First-principles data

At the HSE06 level, BaZn₂O₃ [Immm, #71] shows a calculated least direct gap of 3.76 eV.
According to r2SCAN, VW2C2 [R-3m] has a net moment of 0.00 μB/atom.
According to r2SCAN, Mo₃Ni [Pm3̄n, #223] has a volume of 14.3 Å³/atom.
According to r2SCAN, Gd2ReO5 [P4/n] has a net moment of 0.00 μB/atom.
At the r2SCAN+rVV10 level, Ba2MgS3 [Pnma] shows a volume of 27.4 Å³/atom.
At the r2SCAN level, cubic spinel ZnIn₂O₄ shows an energy of formation of -1.76 eV/atom.
According to r2SCAN, the Ca₉Pb₃O₂(101̄3) surface [P3̄m1, #164] has a surface energy of 0.87 J/m2.
At the r2SCAN level, GaAlAsP [R3m, #160] shows a lattice thermal conductivity along a at 300 K by the Boltzmann equation in r2SCAN of 51.76 W/(m K), a lattice thermal conductivity along b at 300 K by the Boltzmann equation in r2SCAN of 51.76 W/(m K), a lattice thermal conductivity along c at 300 K by the Boltzmann equation in r2SCAN of 45.46 W/(m K), a free path beyond which half of the heat is carried at 300 K by the Boltzmann equation in r2SCAN of 283.8 nm, a mean lattice thermal conductivity with one isotope of each element at 300 K by the Boltzmann equation in r2SCAN of 51.03 W/(m K) and a share of the heat-carrying phonons' scattering that is by four-phonon collisions at 300 K by the Boltzmann equation in r2SCAN of 8.0 %.